Simulation summary

At the r²SCAN level, tetragonal TiWMn (I4mm, tetragonal) (-1% (110) biaxial strain) shows an a-axis length of 2.997 Å, a c-axis length of 9.315 Å, a crystallographic density Dx of 11.38 g cm⁻³, an average distance from each atom to its closest neighbor of 2.549 Å, a smallest first-neighbour distance of titanium of 2.580 Å and a d_max from Ti to its first coordination shell of 3.158 Å.
According to r²SCAN, cubic BaSnS3 (Pm-3m, cubic) (P = 12 GPa) has an a-axis length of 4.814 Å, a crystallographic density Dx of 5.242 g cm⁻³ and an average distance from each atom to its closest neighbor of 2.607 Å. In the lab, BaSnS3 (monoclinic) at ambient pressure shows a density of 4.14 g/cm³ (experimental).